Calculated properties

polar orthorhombic (Pca21) Hf0.5Zr0.5O2 with Gd on 3.12% of the cation sites and F on 1.56% of the anion sites (stress-free, one quasi-random Zr16Hf15GdO63F cell, uniform polarization reversal with oxygen crossing the cation planes, through Pbcm) was studied in PBEsol (remark: not checked against measurements), where its energy barrier to polarisation reversal, ΔE$_b$ equals 147.9 meV per formula unit, its energy offset of the reversed-polarization state from the starting state, without dopant migration equals 0.5 meV per formula unit and its half the switched polarization along c equals 66.0 μC/cm².
the gas-phase dissociative electron attachment e⁻ + AlCl3(OH2) → AlCl3⁻ + H2O was studied in CCSD(T)//ωB97X-D3(BJ) (remark: not checked against measurements), where its E$_{th}$ (thermochemical, 0 K) equals -0.22 eV.
Within PBEsol ΔSCF on HSE06 geometries, an O atom (bonded to 1 Si at 1.59 Å and 1 In at 2.00 Å with an angle of 144°; 2.6 Å from the defect's centre; 1.1 Å into the amorphous SiO2 from the interface) at an O vacancy (charge +2; 1.3 Å into the amorphous InGaZnO4 from the interface) in a stack of non-crystalline SiO$_2$ layer over a non-crystalline InGaZnO$_4$ underlayer (remark: atoms' shifts narrowly missed their lab check; one small model of the interface; includes a wider rearrangement of the stack; atoms move off their sites; includes this model's interface dipole) is found to have an O 1s binding energy shift arising from final-state effects, relative to the average line inside the amorphous InGaZnO$_4$ in the absence of the defect of 0.99 eV.
Within r2SCAN+rVV10, the initially bare anatase TiO$_2$(101) surface at an adsorbed HF coverage of 7.8 nm⁻² (1.16 nm² surface cell) (remark: a rebuilt layer, which a real surface needn't reach) is found to have a highest occupied state of the slab's upper half relative to the vacuum level of -8.06 eV and a vacuum-referenced CBM projected on the upper half of the slab of -5.34 eV.
Within ωB97M-V//r2SCAN+rVV10, the reaction Ni(NH3)2* + 2 Cl* → NiCl2(NH3)2(g) at the added Ni atom (originally bonded to 4 Cl) on NiCl$_2$(10-14) carrying one additional NiCl$_2$ formula unit (1.44 nm² surface cell) (remark: not checked against measurements; another spin state is close in energy) is found to have an energy change on desorption of the etch product of 2.22 eV.
the reaction AlH3(N(CH3)3)* → AlH2(N(CH3)3)* + H* on Al/Sc-terminated Al3Sc(111) precovered with 6.9 Cl per nm² (1.16 nm² cell) was studied in rev-vdW-DF2, where its Al–H distance in the transition state, breaking bond equals 2.80 Å, its ν$_{imag}$ of the transition state (magnitude, slab frozen) equals 105 cm^-1 and its change in forward activation energy on including zero-point energy equals -0.05 eV.
Within r2SCAN+rVV10, adsorbed SiF$_2$ on amorphous Al$_2$O$_3$ at an OH coverage of 7.2 groups per nm² (0.90 intact molecules per nm²) (remark: not checked against measurements; one small patch, and a learned potential made the glass; the surface is metastable, as it has a lower form; a bond of the surface opens) is found to have an E$_{ads}$ (negative for stable adsorption) of -1.85 eV.
Within PBEsol ΔSCF on r2SCAN+rVV10 geometries, a C atom (bonded to 2 H, C and S) of intact adsorbed EtSH on bare NiAl(110) (coverage 1.08 per nm²) (remark: not checked against measurements) is found to have a core-level C 1s binding-energy shift (relative to C bonded to 2 H, C and S in gaseous EtSH, after adding the adsorbate-free surface's work function) of -1.43 eV.
Within LC-ωPBE-D3(BJ)/SMD//B3LYP-D4, the aqueous cleavage of the Si-C bond of SiF3-CH3 (a cluster model of a low-k organosilicate) by OH⁻ (1 further explicit water, etchant at 1 mol/L, associative path) (remark: this method missed its lab check; with so few waters the separated reactants lie too high, so the etchant seems too reactive) is found to have a Gibbs energy change ΔG for forming the prereaction complex from the separated reactants at 25 °C of 32.0 kJ/mol, an activation free energy ΔG‡ from the isolated reactants to TS1 at 25 °C (H transfer with formation of the Si-O bond) of 36.2 kJ/mol, a ΔG(INT) vs. separated reactants (adduct, 25 °C) of -72.9 kJ/mol, a Gibbs energy of the second transition state relative to the separated reactants (Si-O forms, Si-C breaks and H transfer, 25 °C) of 72.0 kJ/mol and a ΔG$_{PC}$ relative to isolated reactants (T = 25 °C) of -174.0 kJ/mol.
An O atom (bonded to 1 In, 1 Ga and 2 Zn; to 1 In, 1 Ga and 1 Zn without the defect; 3.11 Å from the defect) at an O vacancy holding two H (charge 0; as two H on metals; the missing O was bonded to 1 In, 1 Ga and 1 Zn; nearest metals Zn at 2.1 Å, In at 2.1 Å, Zn at 2.7 Å, Ga at 3.0 Å and Ga at 3.1 Å) in amorphous InGaZnO4 (cooled at 3 K/ps) was studied in r2SCAN (remark: not checked against measurements; a learned potential made the glass; with the core hole its sign may differ), where its ΔE$_B$(O 1s, initial state) with respect to the pristine-film O average equals 0.11 eV and its initial-state O 1s core-level shift (CLS) from the same atom's binding energy in the pristine structure equals -0.16 eV.
The reaction H(g) + CH3* → CH4(g) (abstraction by a radical) at a surface C atom on otherwise H-passivated 4H-SiC (000-1) surface (one C neighbour carrying H, 0.98 nm² slab cell) was studied in transition-state theory on HSE06-D3(BJ)//r2SCAN+rVV10 (remark: r2SCAN+rVV10 missed its lab check on barriers), where its log10 of the number of barrier crossings per second per free site from the gas at 1 Torr and 1100 °C equals 1.2, its log10 of the number of barrier crossings per second per free site from the gas at 1 Torr and 1350 °C equals 1.9 and its log10 of the number of barrier crossings per second per free site from the gas at 1 Torr and 1600 °C equals 2.4.
pseudomorphic Os on clean Ta-terminated θ-TaN(0001) was studied in r2SCAN+rVV10 (remark: this method missed its lab check on wetting; the slab's magnetism may be an artefact), where its ΔE per atom for adding monolayer 1 from unstrained bulk metal (< 0 for wetting) equals -0.03 eV, its layer 2 addition energy per atom, relative to the equilibrium bulk metal equals 0.66 eV, its layer 3 addition energy per atom, relative to the equilibrium bulk metal equals 0.26 eV, its change in surface free energy from the first ML at 0 K, with the metal chemical potential set to the bulk metal equals -0.07 J/m² and its −E$_{ads}$ per atom for the first monolayer, relative to free atoms (positive = bound) equals 8.60 eV.